First-principles data

## antiperovskite Sr3GeO (Pnma), neutral oxygen monovacancy, O-rich
r²SCAN+rVV10 results
unrelaxed formation energy: 7.27 eV
change of net moment: 0.0 μB

## cubic zirconium rhodium antimonide ZrRhSb (F-43m), rhodium monovacancy
r²SCAN with HSE06 band edges results
transition level above valence band (-2/-3): 1.24 eV
transition level below conduction band (-2/-3): 0.30 eV

## SrNiP2O7 (P21/c), neutral Sr vacancy, Sr-rich
r²SCAN+U results
formation energy: 11.8 eV

## La4As3 (R-3m)
r²SCAN+rVV10 results
net magnetic moment: 0.0 μB/atom

## wurtzite ZnO (P63mc), Li on Zn's site next to interstitial Li
hybrid DFT (HSE06) results
remark: shallow levels aren't counted
only stable charge: 0 e

## monoclinic bismuth cobalt manganese oxide Bi2CoMnO6 (C2/c)
r²SCAN+U results
volume: 12 Å³/atom

## tetragonal magnesium mercury cadmium telluride MgHg2CdTe4 (1 0 2) surface (I-42m), terminated by MgHg2CdTe4 over MgHg2CdTe4, from the bulk band edges
r²SCAN+rVV10 results
ionization energy: 5.4 eV

## monoclinic strontium lanthanum gallium sulfide SrLaGaS4 (0 1 0) surface (P21/m), terminated by S over SrLaGaS2, from the bulk band edges
hybrid DFT (HSE06) results
electron affinity: 3.9 eV

## La5YP6 (C2/m), (131) surface, ending in La5YP6 over La5YP6
r²SCAN+rVV10 results
tensile surface stress averaged over directions: 1.2 N/m

## orthorhombic aluminum titanate (Al2TiO5) (Cmc21), (0 1 0) surface, terminated by O (out of AlO2) over Ti, O, O, Al, AlO (out of AlO2) and 2 O
DFT (r2SCAN) results
outer atoms move out from slab middle (O): -0.03 Å

## Cu2(PO4)F (C2/c), F migration by the interstitial mechanism, charge: -1, path: the easiest
r²SCAN on a learned potential's paths results
migration barrier: 0.10 eV

## monoclinic cobalt monogermanide (3 1 -2) surface, terminated by Ge over CoGe
DFT (r2SCAN) results
outer atoms move out from slab middle (Ge): 0.11 Å